Calculated properties

α-cristobalite SiO2(101) with 4.9 single silanols per nm², reaction OH* + aniline → NHPh* + H2O (surface group's replacement), 1.63 nm² cell
functional: transition-state theory on r2SCAN+rVV10
remark: not checked against measurements
log10 of the rate constant of crossing the barrier in s⁻¹ (from the adsorbed state, 300 °C): -3.4
log10 of the rate constant of crossing the barrier in s⁻¹ (from the adsorbed state, 400 °C): -1.1